Simulation summary

According to HSE06, an H-decorated V_Si near the HfO<sub>2</sub>/Si(001) interface (in the silicon, 3.1 Å away from interface 1 with HfO<sub>2</sub>, top (001) face) (remark: one site in one model; includes a wider rearrangement of the stack; its rebonding leaves an atom further out short of a bond; the passivant doesn't stay bonded at the defect; the defect moves or rebonds away from this site; its depth differs with its charge; not checked against measurements) has a H binding energy at fixed charge state q = +2 (free-atom reference, positive = bound) of 2.76 eV.

At the r²SCAN level, Pd migration by the interstitial mechanism in Ta (Im-3m) (remark: not checked against measurements; activation energies built on it missed their lab check) shows a barrier to long-range 3D migration of 0.14 eV.

At the r²SCAN level, an O atom (bonded to 1 In and 2 Ga; 2.97 Å from the defect) at an O vacancy holding one H (charge -1; as H on metal; the missing O was bonded to 3 Ga; nearest metals Ga at 1.4 Å, Ga at 1.9 Å, Ga at 2.0 Å, Ga at 3.2 Å and Ga at 3.5 Å) in a-InGaO (In:Ga = 1:5) (remark: not checked against measurements; a learned potential made the glass; metals trap two of the electrons, and in HSE06 such forms are almost never as stable as charge +1; without the cell's charged background, about 0.2 eV higher per unit of positive charge; with the core hole its sign may differ) shows an initial-state O 1s binding energy relative to the average for oxygen in the defect-free film of -0.12 eV and a defect-induced initial-state shift in the O 1s binding energy of the same atom of 0.00 eV.

At the ωB97M-V//ωB97X-D3(BJ) level, the gas-phase dissociative ionization e⁻ + Nb(O)HEt2 → Nb(O)Et2⁺ + H + 2 e⁻ (remark: not checked against measurements) shows a thermodynamic threshold energy at 0 K of 9.44 eV.

At the harmonic transition-state theory on rev-vdW-DF2 level, the SiH<sub>3</sub>Cl* → SiH<sub>2</sub>Cl* + H* step on Si-terminated NbSi<sub>2</sub>(10-12) at a CH<sub>3</sub>O precoverage of 7.8 nm⁻² (simulation cell of 1.53 nm² in the surface plane) (remark: this method missed its lab check on clean surfaces' barriers; the surface itself rearranges; an adsorbed state may be short-lived; it may split as it lands; the layer rearranges into a higher form than its reference, and a lower one may exist; the barrier may be far too high, as the top wasn't joined to the reactant; no saddle, as the path falls straight to the products) shows a log10(k<sub>1</sub>/s⁻¹), forward step, T = 200 °C of 2.2, a log10(k<sub>1</sub>/s⁻¹), forward step, T = 300 °C of 3.6 and a log10(k<sub>1</sub>/s⁻¹), forward step, T = 400 °C of 4.5.

At the HSE06 level, O<sub>P</sub>–V<sub>Ga</sub> in gallium monophosphide (GaP) (charge 0, spin 1, about C3v symmetry, nucleus: P with 4 Ga at 2.36 to 2.37 Å, 3.91 Å from the atom with the most spin, mean of 3 alike) (remark: the isotropic part lacks core polarization) shows an isotropic hfcc a(³¹P) of 10.7 MHz and an anisotropic part of the ³¹P hyperfine tensor, (A∥ − a<sub>iso</sub>)/2 of 6.39 MHz.

At the r2SCAN molecular dynamics level, one impact of a neutral 25 eV Ar atom on clean MgO(100) (incident along the normal, aimed at a point 0.1 Å from the middle of the widest gap between the top atoms, on a line that passes 1.40 Å from O at the top and 1.45 Å from Mg at the top, slab at 0 K, depths below the host's highest atom, negative above it) (remark: one trajectory, not a mean) shows a shortest projectile–atom distance in the 1.2 fs snapshot of 4.02 angstrom, a shortest projectile–atom distance in the 7.1 fs snapshot of 3.42 angstrom, a shortest projectile–atom distance in the 13 fs snapshot of 2.84 angstrom, a shortest projectile–atom distance in the 19 fs snapshot of 2.32 angstrom, a shortest projectile–atom distance in the 25.5 fs snapshot of 1.92 angstrom and a shortest projectile–atom distance in the 28.6 fs snapshot of 1.82 angstrom.

At the r2SCAN+rVV10 level, polar orthorhombic (Pca21) Hf<sub>0.5</sub>Zr<sub>0.5</sub>O<sub>2</sub> with Ba on 6.25% of the cation sites and compensating vacancies on 3.12% of the O sites (in-plane cell vectors of the polar phase's (111) plane scaled by -2% biaxial strain, own orientation of lowest energy, one special quasi-random Hf<sub>15</sub>Zr<sub>15</sub>Ba<sub>2</sub>O<sub>62</sub> cell) (remark: not checked against measurements) shows an energy relative to the polar orthorhombic Pca2_1 film of 0.0 meV per formula unit.

According to DD-PBE0 on HSE06 geometries, N<sub>O</sub>–Y<sub>La</sub> in A-type lanthanum sesquioxide (charge 0, spin 1/2, on the O site with 6 La at a mean 2.73 Å, about Cs symmetry, nucleus: La with 6 O at 2.36 to 2.72 Å and 1 N at 2.71 Å, 2.71 Å from the atom with the most spin, mean of 2 alike) (remark: the isotropic part lacks core polarization) has a ¹³⁹La Fermi contact hyperfine coupling of 23.2 MHz and a b(¹³⁹La) (A∥ = a<sub>iso</sub> + 2b) of 14.5 MHz.

At the ωB97M-V/SMD//B3LYP-D4 level, the aqueous reaction H10F2N4Si4 (SMILES F[Si]1(F)N[SiH2]N[SiH2]N[SiH2]N1) + H2O → SiF2(OH)(NHSiH2NHSiH2NHSiH2NH2) (1 M in pure H2O, no dissociation, no explicit solvent waters) (remark: checked against only a few measurements) shows a Gibbs free energy change for the reaction at 25 °C of -18.0 kJ mol⁻¹ and an electronic energy of reaction of -51.7 kJ mol⁻¹.

At the r2SCAN ΔSCF on r2SCAN+rVV10 geometries level, an N atom (in C4H12NSi; bonded to 2 C and Si, and to Si of the surface) of reacted SiMe3(NMe2) (split into C4H12NSi (on C and Si) and CH3 (on Si)) on non-passivated (11-20) surface of 4H-SiC (adsorbed at an areal density of 0.93/nm²) (remark: its lab check passed, but had no case like this; other products may be lower) shows an E<sub>B</sub>(N 1s) (adsorbate-free surface E<sub>vac</sub> = 0, calibrated to one experimental line) of 405.60 eV.

At the HSE06 level, an O vacancy near the interface of monoclinic HfO<sub>2</sub> with its (001) face on amorphous SiO<sub>2</sub> (located in the monoclinic-phase HfO<sub>2</sub>, 0.8 Å off interface #2) (remark: one site in one model; one charge is only metastable; a lower electronic state wasn't relaxed; this method missed its lab check) shows a defect level (-1/-2) measured from the valence band edge of monoclinic HfO<sub>2</sub> of 5.91 eV.

At the ωB97M-V/SMD//B3LYP-D4 level, the H<sub>2</sub>SO<sub>5</sub>-induced oxidation in water of the Si–Ge linkage in a SiH(GeH<sub>3</sub>)(OH)–GeH<sub>3</sub> cluster representing SiGe (+3 explicit H2O, [preassociated etchant] = 1 M, stepwise oxidation) (remark: this method missed its lab check) shows an electronic energy of the reactant complex relative to the isolated reactants of -44.0 kJ mol⁻¹, a ΔE<sub>elec</sub> of TS1 (Si–O formation, H transfer) vs. separated reactants of 15.1 kJ mol⁻¹, an electronic energy of the first intermediate (adduct) relative to the separated reactants of 2.7 kJ mol⁻¹, a second-step (H transfer) transition-state electronic energy relative to the reactants at infinite separation of 5.5 kJ mol⁻¹, an E<sub>el</sub>(INT2, adduct) − E<sub>el</sub>(separated reactants) of -4.3 kJ mol⁻¹ and an E<sub>el</sub>(product complex) − E<sub>el</sub>(separated reactants) of -512.4 kJ mol⁻¹.

According to rev-vdW-DF2, the reaction PtCl2(CO)2* + H* → PtCl(CO)2* + HCl* on Si-terminated PtSi(011) (axes b < a < c) precovered with 2.5 H per nm² (1.58 nm² cell) (remark: this method missed its lab check on clean surfaces' barriers; the barrier may be too high, as the path starts above the reactants' lowest state; the clean surface's value is doubtful) has a ΔE<sub>TS</sub> relative to the clean surface (gas-phase reference for both) of 0.02 eV.

At the optB88-vdW//rev-vdW-DF2 level, the reaction Ti(N(CH3)2)2(NH3)(Cp)* → Ti(HN(CH3)2)(N(CH3)2)(NH2)(Cp)* on N/Ti-terminated TiN(100) (remark: the same calculation in rev-vdW-DF2 missed its lab check; only an estimate, as no saddle converged; further bonds break past the saddle) shows a forward barrier E<sub>a</sub>,fwd, referenced to the adsorbed reactant of 1.22 eV.

At the r2SCAN+rVV10 level, a C atom (bonded to H and 2 C) of intact adsorbed HfCp(NMe2)3 on bare Ir(111) surface (adsorbed at an areal density of 0.98/nm²) (remark: partly dissociated, with a bond stretched by over 18%) shows a C–H bond length of 1.08 angstrom, a shortest C–C bond length of 1.36 angstrom, an upper end of the C–C bond-length range of 1.46 angstrom and a vertical position with respect to the top non-H surface atom prior to adsorption of 2.9 angstrom.

At the r2SCAN ΔSCF on HSE06 geometries level, an Al atom (bonded to 3 O at 1.79 to 1.93 Å; 1.7 Å from the defect's centre; 2.5 Å into the amorphous Al2O3 from the interface) at an O vacancy (charge 0; 1.9 Å into the amorphous Al2O3 from the interface) in a stack of Al<sub>2</sub>O<sub>3</sub> (amorphous) on Ga<sub>2</sub>O<sub>3</sub>(-201) (β phase) (remark: atoms' shifts narrowly missed their lab check; one small model of the interface; the glass has partly ordered; the frozen core made Al's shifts 12% off in test molecules) shows an aluminum 2p binding energy minus its average over the interior of the amorphous Al<sub>2</sub>O<sub>3</sub> lacking the defect of -0.79 eV.

At the one-shot HSE06 on r2SCAN+rVV10 orbitals and geometries level, a free-standing (0001) film of 7 cation layers cut from α (corundum, R-3c) Al2O3 (indexed on a 4.8 × 4.8 × 13.0 Å cell, 2×2 cell, bare, doped with 2 Ca for Al and 1 O vacancy per 78 Å² cell, dopants in the middle layers) (remark: not checked against measurements; includes a lasting rearrangement of the host; the k-mesh can miss a band edge) shows an ionization energy of the surface with the higher vacuum level of 7.23 eV, an IE (lower-E<sub>vac</sub> face) of 6.79 eV, an electron affinity (EA) at the higher-vacuum-level face of 1.62 eV, an electron affinity χ at the face with the lower vacuum level of 1.18 eV and a calculated energy gap (counting any surface states) of 5.61 eV.

According to r2SCAN molecular dynamics, the recoil ejection of HfCl from the surface of amorphous HfO2 with 6.7 OH per nm², then modified (OH replaced by Cl: 6.7 per nm²) (kick along the outward normal to the group HfCl as a whole, which has 2 Hf-O and 3 Hf-Cl bonds to the surface and whose Hf lies 2.37 Å below the highest atom, 1.19 nm² cell at 0 K) (remark: not checked against measurements; may be off, as the trajectory didn't conserve energy well; a learned potential made the glass; the threshold for a recoil of one of its atoms alone could be quite different) has a threshold energy for recoil ejection of Hf in the form of HfCl<sub>2</sub>O of 15.0 eV.

At the DD-PBE0 on HSE06 geometries level, Tc on Ti's site in tetragonal SrTiO3 (I4/mcm) (charge +2, spin 1/2, about C1 symmetry, nucleus: Tc with 6 O at 1.82 to 1.98 Å, part of the defect and with the most spin) (remark: not checked against measurements; some of the distortion may be the host's own) shows a C<sub>Q</sub>(⁹⁹Tc) of -9.09 MHz.

According to LAK with a full core hole on r2SCAN geometries, a hydroxyl's O at interstitial H (charge +1) in a-InZnO (In:Zn = 5:1) (remark: such values missed their lab check; a learned potential made the glass; some sites include a lasting rearrangement of the glass) has a photon energy at which the O K-edge absorption cross-section rises to 0.25 Mb (mean of 28 sites, 1 eV broadening, calibrated on the experimental ZnO peak) of 533.22 eV, an onset energy E<sub>onset</sub> of the O K absorption edge at 0.25 Mb (smallest of 28 site values, 1 eV broadening, calibrated against the measured ZnO peak) of 532.78 eV, a 28-site maximum of the O K-shell photoabsorption threshold E<sub>th</sub> (0.25 Mb crossing, 1 eV smearing, calibrated to the experimental ZnO peak position) of 533.85 eV, a 1σ scatter of the O K-edge XAS onset over 28 sites of 0.28 eV, an O K-edge absorption onset averaged over the 6 sites bonded to 2 In and 1 Zn (0.25 Mb threshold, 1 eV broadening, calibrated to the measured ZnO peak) of 533.29 eV and a site-averaged O K-edge XANES onset energy (17 sites with 3 In nearest neighbors, 0.25 Mb cross-section criterion, 1 eV broadening, energy scale aligned with the measured ZnO peak) of 533.24 eV.

At the RPBE ΔSCF on r2SCAN+rVV10 geometries level, a C atom (in a molecule with no bond to the surface; bonded to 3 H and In; one of 3 alike) of intact adsorbed InMe3 on Ru(0001), with a full layer of H in fcc hollows (coverage 0.99 per nm²) (remark: its lab check passed, but had no case like this) shows a C 1s core-level binding energy relative to E<sub>F</sub> (calibrated against one experimental peak) of 282.74 eV.

According to harmonic transition-state theory on r2SCAN+rVV10//rev-vdW-DF2, the reaction CH3OH* → CH3* + OH* on Mo(321) precovered with 6.3 Br per nm² (1.11 nm² cell) (remark: the same calculation in rev-vdW-DF2 missed its lab check on clean surfaces' barriers; a structure isn't fully relaxed; the layer rearranges into a higher form than its reference, and a lower one may exist; a lower path, on which other bonds change too, may exist; any barrier to entering the layer is left out) has a log10 γ (reaction probability per gas-phase collision with the surface, no blocking by the layer, 300 °C) of -1.0.

At the r²SCAN level, B on Al's site near Al on Ru's site in ruthenium monoaluminide (RuAl) (No. 221) shows a displacement of the B atom from the nearest ideal Al lattice site of 0.36 angstrom.